Simulation summary

initially bare ZrN(100), after replacing 4.8 N per nm² by 3 Cl each, 0.84 nm² cell | RPBE//r2SCAN+rVV10 (remark: a rebuilt layer, which a real surface needn't reach) | work function 4.66 eV | work function change relative to the unmodified surface 2.54 eV
cyclopentadienyl adlayer on Al-terminated Ni2Al3(10-11), 1.93 nm² cell | rev-vdW-DF2 (remark: at best metastable in rev-vdW-DF2; a forced packing, past saturation) | Φ at 6.2 adsorbates per nm² 3.85 eV | average net Bader charge on each adsorbate at 6.2 nm^-2 -0.76 e